Computed values

bond scission in SiH₂Br₂* yielding SiHBr₂* + H* on hexagonal MoSi₂(10-11) terminated by Si atoms by rev-vdW-DF2 (remark: the saddle is mainly another motion than the bond's breaking; further bonds break past the saddle) → stretched Si-H bond length in the TS geometry (bond breaking) 1.51 Å, absolute value of the transition-state imaginary frequency, frozen slab 17 cm-1, q_Bader(ads) at the TS -0.04 e, ΔE_ZPE‡ for the forward reaction -0.03 eV
SiHOC(CH₃)(CHC(CH₃)(O))* → SiOC(CH₃)(CHC(CH₃)(O))* + H* on Ru(0001) by rev-vdW-DF2 → stretched Si-H bond length in the TS geometry (bond breaking) 2.08 Å, absolute value of the transition-state imaginary frequency, frozen slab 340 cm-1, q_Bader(ads) at the TS -0.42 e, ΔE_ZPE‡ for the forward reaction -0.07 eV